Simulation summary

GGA-PBEsol gives Tl on the In site (11-fold site) in In3Pt2 [P-3m1] (on 1 of 18 sublattice sites) a N(E) within ~0.4 eV of EF of 0.264 states/eV per atom.
GGA-PBEsol gives the (110) RuTi3 surface [P4/mmm] (4.3 Å thin film) a work function φ of 4.2 eV.
HSE06 predicts that the (10-11) surface of Mg2Sc2Pt3 [R-3m] (11.6 Å film) has a N(E) within ~0.2 eV of EF of 0.408 states/eV per atom.
GGA-PBEsol gives Ni on the Ir site in Ir2Rh7 [P-31m] (on 1 of 6 sublattice sites) a substitution energy of 0.4 eV.
HSE12s gives Au on the Ca site in Ca2O7Ta2 [Fd-3m] (on 1 of 8 sublattice sites) (remark: doubtful) a calculated largest gap near EF of 1.933 eV.
r2SCAN+rVV10 predicts that Te on the S site (2-fold site) in GePdS2Se [C2/m] (on 1 of 12 sublattice sites) has a calculated largest gap near EF of 1.080 eV and a calculated energy gap between occupied and unoccupied states of 1.080 eV.
EAM (force field) predicts that PdPt8 [I4/mmm] has a volume of 15 Å3/atom.
PET-OMAD-S (machine-learned potential) predicts that the neutral Sr self-interstitial in Ga5InSr5 [P-6m2] (33 atoms per supercell, pure elements as reference) has an E_f of 2.6 eV.